compound; symmetry; system; method; remark; result
gallium mononitride; -; As at the N position paired with B at the Ga position, q = 0; DFT (r2SCAN); such values missed their lab check; "average change in nitrogen 1s binding energy from its perfect-crystal value for 3 atoms 2.1 Å from the defect center (initial-state approximation) 0.25 eV; initial-state N 1s BE shift vs. pristine bulk (one atom, 3.2 Å from defect center) -0.17 eV"
wurtzite AlN; P63mc; Ge on Al's site next to O on N's site, charge 0; DFT (r2SCAN); such values missed their lab check; "initial-state N 1s BE shift vs. pristine bulk (one atom, 3.6 Å from defect center) -0.26 eV; initial-state N 1s BE shift vs. pristine bulk (one atom, 3.7 Å from defect center) -0.26 eV"